crystal  space group  system  method  result
Fe<sub>10</sub>Ga<sub>5</sub>Si  Immm, orthorhombic  -  PBEsol  net moment 1.05 μB per atom
Zr3TaIn2C2  P3m1  -  r²SCAN  density 8.359 g/cm³; mean distance to the nearest neighbour 2.473 Å; lattice constant a 3.309 Å; lattice constant c 14.84 Å; mean distance from the Ta site to its 3 nearest neighbours 2.208 Å
NpO<sub>2</sub>F<sub>2</sub>  R-3m, rhombohedral  uniaxial strain ∥ [11-20]: +1%  rVV10  net moment 0.20 μB per atom
CrGa  Fd-3m, cubic  with the lattice vectors of CrAl  mBEEF  net moment 0.00 μB per atom